Calculated properties

HISS predicts that the F-decorated V_O near the interface between amorphous Al2O3 and the (-201) face of β-Ga2O3 (0.7 Å from interface 2 on the amorphous Al2O3 side) (remark: one site in one model; shallow levels aren't counted) has a stable charge across the gap of β-Ga2O3 of 1 e.